Simulation summary

Ir$_{19}$Sc$_{5}$P$_{12}$ [P-62m]
functional: DFT (r2SCAN)
formation energy: -0.82 eV/atom